{"compound": "Zr₃SiO", "space_group": "Cmcm, No. 63", "method": "r²SCAN", "volume [Å³ per atom]": 16}
{"compound": "PuFeLiO₆", "space_group": "P4₂nm, No. 102", "method": "r²SCAN", "formation energy [eV per atom]": -2.0}
{"compound": "Zn₂Mn", "space_group": "P6̄2m, No. 189", "method": "r²SCAN", "field gradient Vzz (Mn) [×10²¹ V/m²]": -2.78, "field gradient's asymmetry (Mn)": 0.10, "quadrupole coupling size (Mn) [MHz]": 22.2, "highest NQR line (Mn) [MHz]": 6.65}
{"compound": "CoZr₁₀Sb₅", "space_group": "I422, No. 97", "method": "r²SCAN", "volume [Å³ per atom]": 22}
{"compound": "Mn₃CaRb₄F₁₂", "space_group": "Im3̄m, No. 229", "method": "r2SCAN+U", "distance to the next valence band of its spin [eV]": 0.00}
{"compound": "NiCu2", "space_group": "Cm", "method": "r²SCAN", "mean Bader basin volume (Ni) [Å³]": 11.2, "mean Bader basin volume (Cu) [Å³]": 11.0}
{"compound": "Zn₅La₂Si₃", "space_group": "P4mm, No. 99", "method": "r²SCAN", "remark": "metallic, and in good metals electrons carry most of the heat", "bulk over shear modulus": 1.59, "longitudinal sound speed [km/s]": 5.10, "transverse sound speed [km/s]": 2.99, "mean sound speed [km/s]": 3.31, "Debye temperature [K]": 372, "minimum lattice thermal conductivity [W/(m K)]": 0.88}
{"compound": "orthorhombic GaFeO₃", "space_group": "Pna2₁, No. 33", "method": "r2SCAN+U", "electron mass (along a) [m_e]": 5.4, "electron mass (along c) [m_e]": 19, "electron mass (along b) [m_e]": 31}
{"compound": "NiCuTe₄", "space_group": "C2/m, No. 12", "method": "r²SCAN", "mean Bader charge (Cu) [e]": 0.19, "mean Bader charge (Ni) [e]": 0.11, "mean Bader charge (Te) [e]": -0.07}
{"compound": "InRu₆Hf₅", "space_group": "Immm, No. 71", "method": "r²SCAN", "bulk modulus [GPa]": 208}
{"compound": "CeAgRbF₆", "space_group": "P312, No. 149", "method": "r²SCAN", "electron density of states mass [m_e]": 49, "effective density of conduction states at 300 K [per cm³]": 8.6e+21, "distance to the next conduction band [eV]": 0.24, "hole density of states mass [m_e]": 45, "effective density of valence states at 300 K [per cm³]": 7.6e+21, "distance to the next valence band [eV]": 0.00}
{"compound": "CrW₂Nb", "space_group": "F4̄3m, No. 216", "method": "r²SCAN", "colour CIELAB (L*)": 79, "colour CIELAB (a*)": 0.00, "colour CIELAB (b*)": -3, "colour CIELAB (C*)": 3}